At the DFT (r2SCAN) level, a neutral Mg vacancy in Mg3Ag6Ga [P21/m] shows a M<sub>tot</sub>(with vacancy) − M<sub>tot</sub>(pristine) of 0.00 μ_B. According to hybrid DFT (HSE06), Hg<sub>4</sub>MnTe<sub>4</sub>Se [#82] has a theoretical minimum vertical gap between the valence and conduction bands of 0.63 eV.